| compound | system | theory | remark | result |
|---|---|---|---|---|
| thermal ALD of TiSi2 on Si-terminated C54-TiSi2(111) from TiCpCl3, then Si2H6 | doses: 10 Pa for 2 s then 100 Pa for 10 s, with 5 s purges | a mean-field microkinetic model on optB88-vdW//rev-vdW-DF2 (worse than guessing on published processes) | this model missed its lab check; the model has no sink for the precursor's carbon, so any that stays limits growth; saturation is unsure, as dense layers rebuild the surface; no growth of TiSi2, with solid SiC favoured; that may be false, as this functional puts deposition too far uphill; not yet steady | net number of Si atoms deposited per unit area per cycle at 400 °C 0.0061 atoms/nm²; net number of Ti atoms deposited per unit area per cycle at 400 °C 0.00 atoms/nm² |
| thermal ALD of WSi2 on Si-terminated tetragonal WSi2(112) from WO2Cl2, then SiH4 | doses: 10 Pa for 2 s then 100 Pa for 10 s, with 5 s purges | a mean-field microkinetic model on RPBE//rev-vdW-DF2 (worse than guessing on published processes) | this model missed its lab check; some by-products' volatility is assumed; saturation is unsure, as dense layers rebuild the surface; no growth of WSi2, with solid SiO2 favoured; that may be false, as this functional puts deposition too far uphill | net number of Si atoms deposited per unit area per cycle at 200 °C 0.00 atoms/nm²; net number of W atoms deposited per unit area per cycle at 200 °C 0.00 atoms/nm² |
| TaSi2 thermal ALD with alternating Ta(CH3)3Cl2 and Si3H8 pulses, Ta(CH3)3Cl2 first, on Si-terminated TaSi2(10-12) | doses: 10 Pa for 2 s then 100 Pa for 10 s, with 5 s purges | a mean-field microkinetic model on r2SCAN+rVV10//rev-vdW-DF2 (worse than guessing on published processes) | this model missed its lab check; the model has no sink for the precursor's carbon, so any that stays limits growth; saturation is unsure, as dense layers rebuild the surface; no growth of TaSi2, with solid SiC favoured; that may be false, as this functional puts deposition too far uphill | net number of Si atoms deposited per unit area per cycle at 200 °C 0.00 atoms/nm²; net number of Ta atoms deposited per unit area per cycle at 200 °C 0.00 atoms/nm² |